Simulation summary

formula	theory	nearest-neighbour distance to Au at the saddle point for the most facile hop [Å]	elevation above the unadsorbed surface's outermost atom at the activated state of the easiest hop [Å]	Bader charge at the transition state for the most favourable hop [e]	absolute Hirshfeld spin moment of the adatom at the saddle point of the easiest hop [μB]
Pb adatom on Au(111)	r²SCAN+rVV10	2.74	2.19	0.68	0.00